With DFT-r2SCAN, we obtain for YCuAu (P-6m2) a lightness (L*) of 86, a CIELAB a* (+ red, − green) of -3, a CIELAB b* of 31 and a C* value in CIELAB color space of 31.
Calculations on La₂NF (R-3m) with DFT-r2SCAN yield a reflectivity for light of wavelength 450 nm of 15 %, a reflectivity for light of wavelength 550 nm of 63 %, a reflectivity for light of wavelength 633 nm of 68 % and a reflectivity for light of wavelength 650 nm of 69 %.
With DFT-r2SCAN, we obtain for La2IrGa3 (Fmmm) an abs. cross section per particle volume (small sphere in water, 400–700 nm) of 20 μm²/μm³ and an abs. cross section per particle volume (small sphere in water, 700–1350 nm) of 6.6 μm²/μm³.
Calculations on FrKAt₂ (R-3m) with r2SCAN+rVV10 shifted to the HSE06 gap yield a n⊥c (λ = 589 nm) of 1.87 and a n (E ∥ c, λ = 589 nm) of 1.88.
With DFT-r2SCAN, we obtain for Mg₂Ir₅GeB₂ (P4/mbm) a minimum iridium–boron bond distance d_min of 2.17 Å, a minimum iridium–germanium bond distance d_min of 2.57 Å and a minimum magnesium–boron bond distance d_min of 2.66 Å.
With r2SCAN+U, we obtain for Ba3MnMo2O9 (C2) a paramagnetic Curie temperature θp of -52 K.
With r2SCAN+rVV10, we obtain for Rb2K5O2I3 (I4/mmm) a volume of 33.0 Å³/atom.
Calculations on Mg₃Ag₄Al (R-3m) with DFT-r2SCAN yield an energy width ΔE of the hyperbolic window of 0.00 eV and an average interband contribution to Im(ε) in the 800–2500 nm range of 12.
With r2SCAN+U, we obtain for NiCoFeF₆ (P4₂nm) a bulk elastic modulus of 118 GPa.
Calculations on Na₂Bi₂US₆ (C2/m) with r2SCAN+rVV10 yield an energy separation to the next valence band of the same spin of 0.01 eV.
With r2SCAN+rVV10, we obtain for antimony-121 Mössbauer spectra of SnSbAsSe (R3m) a Sb Mössbauer shift δ (w.r.t. InSb) of -2.59 mm/s, a quadrupole coupling eQV_zz at the Sb site of 8.07 mm/s, an EFG tensor eigenvalue Vzz for Sb of -18.4 ×10²¹ V/m² and an EFG asymmetry parameter η at the Sb site of 0.00.
With DFT-r2SCAN, we obtain for BaRh6Bi4 (P-6m2) a Bi 6p orbital occupancy per atom of 3.2 and a bismuth 6p band centre (filled states only, Fermi level at zero) of -3.99 eV.